Formula & Space group & System & Functional & Lattice constant a [Å] & Lattice constant c [Å] & Density [g/cm³] & Mean distance to the nearest neighbour [Å] & Shortest distance from Zn to its first shell of neighbours [Å] & Longest distance from Zn to its first shell of neighbours [Å] & measured \\
\hline
V$_2$Zn$_3$O$_8$ & R$\bar{3}$m & under biaxial strain of -1% in the (0001) plane & HSE06 & 5.957 & 13.97 & 4.942 & 1.783 & 2.038 & 2.141 & unstrained V2Zn3O8 (Cmce): density = 5000 kg/m³, or 5 g/cm³ \\